Computed values

Crystal; Case; Theory; Maximum restoring force on the F atom [eV/Å]; Vertical rise Δz of F at maximum force [Å]; Polar angle of the outgoing velocity as the F comes free [deg]; in-plane E_k of the F recoil as it escapes the surface [eV]; Total kinetic energy of the slab atoms at the moment the F comes clear [eV]; Maximum substrate atom displacement at the moment of F escape [Å]
rearranged form of fluorinated rutile TiO2(110), with terminal F and bridging F; recoil ejection of F from the surface, outermost F coordinated to 1 Ti of the surface, one run after a 6.419 eV kick straight out along the normal, lateral cell area 1.15 nm², 0 K; r2SCAN molecular dynamics; 4.15; 0.45; 9; 0.02; 0.49; 0.34
fluorinated m-HfO2(001) (7.6 bridging F nm⁻²); recoil ejection of F from the surface, outermost F held by 2 F-Hf bonds to the surface, knocked at 50° to the outward normal with a random open azimuth, 13.85 eV recoil, single trajectory, 1.06 nm² slab cell, 0 K; r2SCAN molecular dynamics; 2.55; 0.46; 59; 4.63; 0.60; 0.43
Si(110), with one H on each top Si atom, then modified (H replaced by F: 0.8 per nm²); recoil ejection of F from the surface, kick along the outward normal to the F atom, which has 1 F-Si bond to the surface and is outermost, 1.25 nm² cell at 0 K, one trajectory after a recoil of 7.016 eV; r2SCAN molecular dynamics; 3.54; 0.54; 26; 0.20; 0.31; 0.49